Simulation summary

DFT-r2SCAN gives dwornikite (NiSO$_{4}$·H$_{2}$O) a formation energy from the elements of -1.33 eV atom⁻¹.
PBE0 gives orthorhombic CuSe$_{3}$Br (Pmna) a calculated minimum direct energy gap of 3.15 eV.